reaction Ru(PhEt)(chd)* → Ru(cyclo[CH2CHCHCHCHCH])(PhEt)* + H* on Ru(10-15) precovered with 1.2 PhEt per nm², 1.69 nm² cell, PhEt: ethylbenzene, chd: 1,3-cyclohexadiene by harmonic transition-state theory on rev-vdW-DF2 (remark: this method missed its lab check on clean surfaces' barriers; an adsorbate's ring lies on the surface, and has nearly left its metal; may be too fast, as any rise to the separated fragments isn't counted) => log10 of the forward rate constant in s⁻¹ at 200 °C 10.3, log10 of the forward rate constant in s⁻¹ at 300 °C 10.8, log10 of the forward rate constant in s⁻¹ at 400 °C 11.2
an O vacancy near the interface of amorphous HfO2 on amorphous Al2O3, 1.9 Å into the amorphous HfO2 from interface 1, at a site bonded to 3 Hf by hybrid DFT (HSE06) (remark: one site in one model; a metastable level; this method missed its lab check) => trap energy ET − EV for the 0/-1 transition, with respect to the a-Al2O3 valence band 4.61 eV, Ec − E(0/-1), amorphous Al2O3 0.82 eV, trap energy ET − EV for the -1/-2 transition, with respect to the a-HfO2 valence band 4.45 eV, Ec − E(-1/-2), amorphous HfO2 1.10 eV, trap energy ET − EV for the -1/-2 transition, with respect to the a-Al2O3 valence band 4.61 eV, Ec − E(-1/-2), amorphous Al2O3 0.83 eV
α-quartz SiO2(10-10) with 7.6 vicinal silanols per nm², etch step (*O)SiF3 + HF(g) + HF(g) → *OH + HF(g) + SiF4(g) (HF breaking the last Si-O back bond, with a second HF as the proton's relay; once the site has reacted with 2 HF), A_cell = 1.31 nm² by HSE06-D3(BJ)//r²SCAN+rVV10 (remark: r2SCAN+rVV10 missed its lab check on barriers; a higher saddle may lie on the way; the saddle covers only a later part of the step; the saddle covers only part of the step) => reverse barrier from the adsorbed products 1.34 eV
disilicon dinitride oxide [Cmc21, no. 36], sinoite type, c the shortest and a the longest axis by DFT (r2SCAN) => N Bader charge in its NSi_3 coordination unit -2.33 e, net Bader charge of Si on the site with 1 O and 3 N nearest neighbors 3.16 e, O Bader charge in its OSi_2 coordination unit -1.65 e
o-hafnium oxide [Pca21, no. 29], Ti–Si complex (Ti_Hf–Si_Hf), charge -3, spin 3/2, about C1 symmetry, nucleus: Ti with 7 O at 2.19 to 2.40 Å, part of the defect and with the most spin by r²SCAN on HSE06 geometries (remark: transition-metal guests' couplings missed their lab check; a state with opposed spins is lower; the ground state is unsure; much of the isotropic part may be the PAW potential's error; the electron may be partly the host's own; the orbital term is left out, and may be large; in a test radical the isotropic part was over 25% off the all-electron value) => ⁴⁷Ti Fermi contact term a_iso 13.4 MHz
outward diffusion of S at the Si-terminated TaSi2(10-12) surface, 1.0 S atoms/nm², from its most stable site 2.15 to 4.3 Å deep to that up to 2.15 Å deep by rev-vdW-DF2 (remark: not checked against measurements; a host atom moved far off its site; metastable, as a structure with a displaced host atom lies over 1 eV lower; the saddle leads to a state with a displaced host atom; not the effective barrier, as the route passes a lower minimum that would trap the atom) => saddle-point energy relative to the initial site, ZPE not included 0.08 eV
AlF3, recoiling Al atom, α-AlF3 structure, bonded to 6 F, 176-atom cell at 0 K, kicked along [1 -0.14 -0.86 -0.18], 22° from pointing at a bonded neighbour, on a line that passes 0.5 Å from the F atom 4.1 Å ahead, one trajectory after a recoil of 56.3 eV by RPBE on r²SCAN geometries (remark: not checked against measurements) => excess energy of the relaxed damaged cell over the undamaged cell 5.60 eV
Pd monomer at a close-packed step on Al(100) by DFT (PBEsol) (remark: the same calculation in r2SCAN+rVV10 missed its lab check on barriers) => upper-terrace diffusion barrier (hopping) 1.229 eV, diffusion barrier for hopping along the lower step edge 0.616 eV, Ea for step descent by hopping (initial state at the upper step edge) 1.422 eV, Schwoebel barrier for hopping over the step edge (descent saddle less terrace saddle) 0.251 eV, step-descent barrier by exchange, from the upper step edge 0.322 eV, Ehrlich–Schwoebel barrier for exchange (step-descent saddle energy minus terrace saddle energy) -0.849 eV
breaking of the Si-N bond of Si(OSiH3)(NH2)2-NHSiH3 by a pair of HF in water (silicon oxynitride cluster model), 3 more waters included explicitly, 1 mol dm⁻³ etchant with its components already associated, proceeds associatively by PBE0-D3(BJ)/SMD//B3LYP-D4 (remark: this method missed its lab check) => ΔG(separated reactants → adduct IM3) at 25 °C -52.9 kJ mol⁻¹, free energy of TS4 (2 hydrogen transfers) relative to the isolated reactants at 25 °C -42.8 kJ mol⁻¹, ΔG_IM4 relative to the sum of the isolated reactants (adduct, T = 25 °C) -65.0 kJ mol⁻¹, ΔG‡ of TS5 measured from the separated reactants (2 H transfers, 25 °C) -49.6 kJ mol⁻¹, ΔG(INT5, adduct) at 25 °C relative to separated reactants -78.7 kJ mol⁻¹, G_rel of the 6th TS (Si–N bond scission, T = 25 °C, zero at separated reactants) -60.1 kJ mol⁻¹
silicon dangling bond backed by two Si and one Ge near the interface of HfO2/SiO2 on Si0.75Ge0.25(001) biaxially strained to Si, 0.4 Å into the Si0.75Ge0.25 from interface 1, the upper (001) face of Si0.75Ge0.25 against SiO2, total charge -1, reaction: Si-H → H in one of that atom's back bonds by DFT (r2SCAN) (remark: one path at one site in one model; the bonds that change differ from those named; the same calculation in HSE06 missed its lab check) => energy of the transition state relative to the neutral passivated site alone and an electron at the conduction edge of Si0.75Ge0.25 2.05 eV, energy of the final state relative to the neutral passivated site alone and an electron at the conduction edge of Si0.75Ge0.25 1.73 eV
decomposition of CH3CH2CH2* into CH3CH2CH* and H* over the Mo/Si-terminated (110) facet of MoSi2 in its tetragonal phase by harmonic transition-state theory on RPBE//rev-vdW-DF2 => log10 of the forward rate constant in s⁻¹ at 200 °C 6.3, log10 of the forward rate constant in s⁻¹ at 300 °C 7.5, log10 of the forward rate constant in s⁻¹ at 400 °C 8.4, 300 °C reverse rate constant per site at unit coverages, log10(k/s⁻¹) 7.3
hafnon (hafnium silicate), vanadium-on-Hf substitution, charge 0, spin 1/2, about D2d symmetry, nucleus: Si with 4 O at 1.63 Å, 2.94 Å from the atom with the most spin, mean of 2 alike by hybrid DFT (HSE06) (remark: the isotropic part lacks core polarization) => ²⁹Si isotropic hf coupling (Axx + Ayy + Azz)/3 -2.71 MHz, silicon-29 dipolar hyperfine coupling constant (A∥ − A_iso)/2 -0.68 MHz
amorphous HfOF2, reaction Hf(NMe2)3* + F* + HNMe2(g) → Hf(NMe2)4* + HF(g) at a top Hf atom (originally bonded to 6 F), 1.39 nm² cell by HSE06-D3(BJ)//r²SCAN+rVV10 (remark: not checked against measurements; one site of one small amorphous model) => ΔE_rxn for the ligand-uptake step 1.49 eV
amorphous mixed oxide of indium, gallium and zinc in the atomic proportions 3:2:1, Ga atom (bonded to 4 O; to 6 O without the defect; 2.55 Å from the defect) at an O vacancy (charge 0; the missing O was bonded to 1 In, 2 Ga and 1 Zn; nearest metals Ga at 1.8 Å, In at 1.8 Å, Zn at 2.5 Å, Ga at 2.5 Å and Ga at 3.5 Å) by HSE06 on r²SCAN geometries (remark: such values missed their lab check; a learned potential made the glass) => C_Q (e²qQ/h) of ⁷¹Ga -20.4 MHz
beta-silicon nitride, Ge–C complex (Ge_Si–C_Si), most stable configuration of each charge state by hybrid DFT (HSE06) (remark: not checked against measurements) => relaxation volume in charge state 0 -7.3 Å³, biaxial strain coefficient of the formation energy, (001) plane, tensile strain positive, charge state q = 0 180 meV/%, lowest slope of formation energy vs. tensile strain among defect orientations, uniaxial stress along [100], charge 0 37 meV/%, maximum ∂E_form/∂ε over orientations, uniaxial tension along [100] with lateral relaxation, charge state 0 63 meV/%
cubic Y2O3 [Ia-3], Zr on Y's site, charge 0, spin 1/2, on the Y site with 6 O at a mean 2.28 Å, about C3 symmetry, nucleus: Zr with 6 O at 2.17 to 2.25 Å, part of the defect and with the most spin by r²SCAN on HSE06 geometries (remark: not checked against measurements) => ⁹¹Zr nuclear quadrupole coupling constant (NQCC) -30.1 MHz
clean Pt(111), Ge atom (in GeH; bonded to H, and to 3 Pt of the surface) of reacted GeH4 (split into GeH (on Pt) and 3 × H (on Pt)), adsorbate coverage of 0.94 per nm² by r²SCAN ΔSCF on r²SCAN+rVV10 geometries (remark: its lab check passed, but had no case like this; a 3p hole stands in for the 3d one; other products may be lower) => Ge 3d5/2 core-level binding energy relative to EF (calibrated against one experimental peak) 29.41 eV
Si0.5Ge0.5 (100) (2×1) dimer-reconstructed surface, one H per dimer atom, with 19.6 extra O/nm², recoil ejection of SiO from the surface, kick along the outward normal to the group SiO as a whole with ligands that it shared with its neighbours, which has 2 Si-O, 1 Si-Ge and 1 O-Si bonds to the surface and whose Si lies 4.75 Å below the highest atom, 1.22 nm² cell at 0 K, one trajectory after a recoil of 16.37 eV by r²SCAN molecular dynamics (remark: may be off, as the trajectory didn't conserve energy well) => peak restoring force F_max on SiO 9.57 eV/Å, Δz(SiO) at peak force 0.79 angstrom, polar emission angle of SiO on clearing the surface 45 degrees, lateral KE of the ejected SiO as it comes clear 0.43 eV, internal kinetic energy E_kin,int of SiO on clearing the surface 0.48 eV, kinetic energy in the slab upon escape of the SiO species 4.54 eV
N2H4 on the (111) face of iridium precovered by N,N′-dimethylacetamidinate at 2.5 per nm², 1.61 nm² cell, Me-amd: N,N'-dimethylacetamidinate by r²SCAN+rVV10//rev-vdW-DF2 (remark: the same calculation in rev-vdW-DF2 missed its lab check on clean surfaces) => binding energy to the surface (negative if bound) -1.46 eV
reaction [Ru(C2H7NO)2(H2O)2]³⁺ ⇌ [Ru(C2H6NO)(C2H7NO)(H2O)2]²⁺ + H⁺ in aqueous solution, ligand, in any protonation state: ethanolamine by ωB97M-V/SMD//B3LYP-D4 with 12 explicit outer waters (remark: this method missed its lab check; the method's mean absolute error on like measurements is 1.6 log units; a structure keeps a stray imaginary mode) => acidity constant pK_a at 25 °C 0.1, standard Gibbs free energy change for the reaction at 25 °C 0.8 kJ mol⁻¹
amorphous In-Zn oxide (In:Zn = 1:2), O atom (neighbours Zn at 1.88 Å (which has 4 O), Zn at 2.04 Å (4 O), In at 2.24 Å (6 O), In at 2.30 Å (5 O); 2.37 Å from the defect) at interstitial H (charge -1; as H on metal; nearest metals Zn at 1.6 Å, In at 1.8 Å, Zn at 2.4 Å, Zn at 2.9 Å and Zn at 3.1 Å) by DFT (r2SCAN) (remark: such values missed their lab check; a learned potential made the glass; usually not the lowest form at this charge) => ¹⁷O QCC (C_Q) 3.51 MHz, quadrupolar asymmetry parameter ηQ 0.51
clean Rh(111), O atom (bonded to C; one of 3 alike) of intact adsorbed Co(CO)3(NO), adsorbate coverage of 1.01 per nm² by RPBE ΔSCF on r²SCAN+rVV10 geometries (remark: its lab check passed, but had no case like this; at best metastable, as a reacted form is lower) => O 1s core-level binding energy relative to EF (calibrated against one experimental peak) 531.25 eV
Cl/Si(001)-(2×1), band of the Ge-Si stretch of Si bonded to three Cl and Ge (mixed with the symmetric Si-Cl stretch of Cl bonded to Si; skeletal bend at Si bonded to three Cl and Ge; one mode per cell) at the reacting site after the step SiCl2(g) + Cl* → SiCl3* (at a surface Ge atom next to Si), 2.4 nm² per periodic cell by r²SCAN+rVV10 (remark: not checked against measurements; the product may have lower forms) => infrared intensity I⊥ (per cell, field perpendicular to the surface plane) 0.5 km/mol
the product complex of the gas-phase protolysis Ru(CH2CHCH2)2(cod) + HCl → Ru(CH2CHCH2)(cod)Cl + CH3CHCH2, singlet; cod: 1,5-cyclooctadiene by ωB97X-D3(BJ) => length of the Ru–C bond that is cleaved in the reaction 2.38 angstrom, bond order (Mayer) of the Ru–C bond broken on going from reactants to products 0.86, length of the H–Cl bond that is cleaved in the reaction 2.60 angstrom, bond order (Mayer) of the H–Cl bond broken on going from reactants to products 0.00, distance between the Ru and Cl atoms that become bonded in the reaction 2.42 angstrom, Mayer bond order for the ruthenium–chlorine bond established in the course of the reaction 0.82